{"compound": "amorphous SiO2 with 4.1 OH per nm²", "system": "reaction O-H* + Ru(EtCp)2 → O-Ru(EtCp)* + EtCpH (Ru(EtCp)2 = bis(ethylcyclopentadienyl)ruthenium) at a full inhibitor layer of butyl(dimethylamino)dimethylsilane (bound by SiMe2(nBu)(NMe2) + H* → SiC6H15* + C2H7N; 2.1 per nm²), less one molecule per cell,, 1.45 nm² cell", "method": "rev-vdW-DF2//r2SCAN+rVV10", "remark": "not checked against measurements; an unconfirmed saddle; one patch of a glass that a learned potential made; the slab has a lower form", "apparent activation energy relative to the separated reactants [eV]": 0.98, "ETS − EIS, with the adsorbed state as initial state (IS) [eV]": 1.98}